Q: What does HSE06 on r2SCAN+rVV10 geometries give for AbA/CaC/AbA/BaB-stacked 4-layer WS₂ (stacking sequence read from the bottom up, capital letters denote anions) (remark: not checked against measurements)?
A: The V_2 − V_1 (mean electrostatic potential at each layer's atoms, layers numbered from the bottom) is 54.1 mV, the V_3 − V_2 (mean electrostatic potential at each layer's atoms, layers numbered from the bottom) is -49.2 mV and the V_4 − V_3 (mean electrostatic potential at each layer's atoms, layers numbered from the bottom) is -6.6 mV.

Task: estimate the rev-vdW-DF2 result for a 5-layer stack of MoS2 in AbA BaB CbC BaB AbA stacking (stacking sequence read from the bottom up, capital letters denote anions) (remark: not checked against measurements).
Answer: V_2 − V_1 (mean electrostatic potential at each layer's atoms, layers numbered from the bottom) 10.3 mV, V_3 − V_2 (mean electrostatic potential at each layer's atoms, layers numbered from the bottom) 62.3 mV, V_4 − V_3 (mean electrostatic potential at each layer's atoms, layers numbered from the bottom) -62.3 mV and V_5 − V_4 (mean electrostatic potential at each layer's atoms, layers numbered from the bottom) -10.3 mV

Task: estimate the optB86b-vdW result for a 5-layer stack of WSe2 in AbA BcB AbA BaB CbC stacking (stacking sequence read from the bottom up, capital letters denote anions) (remark: not checked against measurements).
Answer: V_2 − V_1 (mean electrostatic potential at each layer's atoms, layers numbered from the bottom) -39.2 mV, V_3 − V_2 (mean electrostatic potential at each layer's atoms, layers numbered from the bottom) 48.1 mV, V_4 − V_3 (mean electrostatic potential at each layer's atoms, layers numbered from the bottom) 1.5 mV and V_5 − V_4 (mean electrostatic potential at each layer's atoms, layers numbered from the bottom) 40.3 mV

Task: estimate the optB86b-vdW result for a 5-layer stack of BN in Ab Bc Ca Ac Ba stacking (stacking sequence read from the bottom up, capital letters denote anions) (remark: not checked against measurements).
Answer: V_2 − V_1 (mean electrostatic potential at each layer's atoms, layers numbered from the bottom) 163.1 mV, V_3 − V_2 (mean electrostatic potential at each layer's atoms, layers numbered from the bottom) 145.1 mV, V_4 − V_3 (mean electrostatic potential at each layer's atoms, layers numbered from the bottom) -1.2 mV and V_5 − V_4 (mean electrostatic potential at each layer's atoms, layers numbered from the bottom) -161.0 mV